formula	case	theory	remark	result
amorphous-phase Si4O5N2	reaction Si-N + NH3 → Si-NH2 + H-N of one molecule with one Si-N bond, at one 1.84 Å bond picked for a low transition state and for a low product, with the attacked Si bonded to 3 O and 1 N, and the leaving N to 3 Si at angles of 110° and 142° to the bond	r²SCAN+rVV10	this method missed its lab check on reaction energies; a learned potential made the glass; the molecule falls apart with no barrier	free energy of reaction (each gas at 1 bar, 25 °C) -1.28 eV; free energy of reaction (each gas at 1 bar, 400 °C) -0.63 eV; free energy of reaction (each gas at 1 bar, 900 °C) 0.20 eV
amorphous Si44O66 cell representing SiOₓ at x = 1.5	reaction Si-Si + NH3 → Si-NH2 + H-Si of one molecule with one Si-Si bond, at one 2.42 Å bond picked for a low transition state, with the attacked Si bonded to 2 O and 2 Si, and the leaving Si to 2 O and 2 Si at angles of 102°, 111° and 117° to the bond	r²SCAN+rVV10	this method missed its lab check on reaction energies; the glass is a bond-switching model	free energy of reaction (each gas at 1 bar, 25 °C) -0.78 eV; free energy of reaction (each gas at 1 bar, 400 °C) -0.17 eV; free energy of reaction (each gas at 1 bar, 900 °C) 0.59 eV
amorphous Si36O75H6 cell representing SiO2 with one OH per six silicon atoms	reaction Si-O + H2 → Si-H + H-O of one molecule with one Si-O bond, at one 1.61 Å bond picked as typical, with the attacked Si bonded to 4 O, and the leaving O to 2 Si at an angle of 134° to the bond	r²SCAN+rVV10	this method missed its lab check on reaction energies; the glass is a bond-switching model	free energy of reaction (each gas at 1 bar, 25 °C) 2.03 eV; free energy of reaction (each gas at 1 bar, 400 °C) 2.50 eV; free energy of reaction (each gas at 1 bar, 900 °C) 3.12 eV
amorphous-phase In2O3	reaction In-O + H2O → In-OH + H-O of one molecule with one In-O bond, at one 2.19 Å bond picked as typical, with the attacked In bonded to 6 O, and the leaving O to 4 In at angles of 98°, 106° and 108° to the bond	r²SCAN+rVV10	this method missed its lab check on reaction energies; a learned potential made the glass; other bonds change too; the search is unsure in glasses with a metal; the molecule falls apart with no barrier; the attacked bond doesn't fully break; counted from a lower form of the glass	free energy of reaction (each gas at 1 bar, 25 °C) 1.32 eV; free energy of reaction (each gas at 1 bar, 400 °C) 1.96 eV; free energy of reaction (each gas at 1 bar, 900 °C) 2.79 eV
amorphous-phase Hf2Si2O5N2	reaction Si-O + HF → Si-F + H-O of one molecule with one Si-O bond, at one 1.64 Å bond picked for a low transition state and for a low product, with the attacked Si bonded to 3 O and 1 N, and the leaving O to 1 Si and 2 Hf at angles of 90° and 138° to the bond	r²SCAN+rVV10	this method missed its lab check on reaction energies; a learned potential made the glass; other bonds change too; the search is unsure in glasses with a metal; the attacked bond doesn't fully break	free energy of reaction (each gas at 1 bar, 25 °C) -0.53 eV; free energy of reaction (each gas at 1 bar, 400 °C) 0.02 eV; free energy of reaction (each gas at 1 bar, 900 °C) 0.72 eV
a-SiCN:H with 39 at.% H (modeled as Si36N22C28H54)	reaction Si-H + NH3 → Si-NH2 + H2 of one molecule with one Si-H bond, at one 1.49 Å bond picked for a low transition state, with the attacked Si bonded to 1 H, 1 N and 2 C, and the leaving H to 1 Si	r²SCAN+rVV10	this method missed its lab check on reaction energies; the glass is a bond-switching model	free energy of reaction (each gas at 1 bar, with the by-product removed to the gas, 25 °C) -0.68 eV; free energy of reaction (each gas at 1 bar, with the by-product removed to the gas, 400 °C) -0.60 eV; free energy of reaction (each gas at 1 bar, with the by-product removed to the gas, 900 °C) -0.55 eV
a-SiN:H with 20 at.% H (Si44N62H26 model)	reaction Si-H + H2O → Si-OH + H2 of one molecule with one Si-H bond, at one 1.48 Å bond picked for a low product, with the attacked Si bonded to 1 H and 3 N, and the leaving H to 1 Si	r²SCAN+rVV10	this method missed its lab check on reaction energies; the glass is a bond-switching model	free energy of reaction (each gas at 1 bar, with the by-product removed to the gas, 25 °C) -1.45 eV; free energy of reaction (each gas at 1 bar, with the by-product removed to the gas, 400 °C) -1.31 eV; free energy of reaction (each gas at 1 bar, with the by-product removed to the gas, 900 °C) -1.15 eV
amorphous SiOCN with 11% H (modelled as Si40O40N18C10H14)	reaction Si-N + NH3 → Si-NH2 + H-N of one molecule with one Si-N bond, at one 1.73 Å bond picked as typical, with the attacked Si bonded to 2 O, 1 N and 1 C, and the leaving N to 3 Si at angles of 116° and 118° to the bond	r²SCAN+rVV10	this method missed its lab check on reaction energies; the glass is a bond-switching model; the attacked bond doesn't fully break	free energy of reaction (each gas at 1 bar, 25 °C) 2.28 eV; free energy of reaction (each gas at 1 bar, 400 °C) 2.93 eV; free energy of reaction (each gas at 1 bar, 900 °C) 3.75 eV